compound; symmetry; system; theory; result
TaNb3N4; R-3m; -; r2SCAN+rVV10; near-Fermi-level density of states (DOS, window half-width ≈ 0.2 eV) 0.455 states/eV per atom
Sn4Ge3C; P-43m; +2.4% strain along the [111] axis, no transverse cell relaxation; CHGNet 0.3.0 (machine-learned potential); "strain energy Es 2.717 meV/atom; uniaxial tensile stress (negative in compression) 1.397 GPa"